{"formula": "Y on Ru's site in amorphous Ru37Ta37N26", "case": "mean over sites", "xc": "RPBE on r2SCAN geometries", "remark": "not checked against measurements; a learned potential made the glass; some hops differ from the host atom's; only 1 site gave a value; sites were chosen for an easy hop of the host's atom", "binding energy to a neighboring Ru vacancy (positive = attractive) [eV]": 0.23}